Simulation summary

r2SCAN+rVV10 run on tellurium dioxide (110)/niobium pentoxide (111) finished: work of separation = 1.08 J/m², shortest distance across = 1.91 Å, interface dipole = -1.59 eV